DFT results

Crystal & System & Functional & Remark & Shortest Sn–Ru interatomic distance involving the solute [Å] & Shortest Sn–Ta interatomic distance involving the solute [Å] & q$_{Bader}$ of the Sn solute [e] & tin solute atomic volume from Voronoi analysis [Å3] \\
\hline
Sn at the coincidence interface of Ru(0001) with Ta-terminated WC-type TaN(0001) & most stable site, one solute atom per 1.01 nm², matched at 16:13 surface cells, rotated by 13.9°, TaN strained by 2.2% and 2.2% & r2SCAN & an idealized interface, with no sites tried inside the TaN & 2.65 & 2.74 & 0.28 & 15.6 \\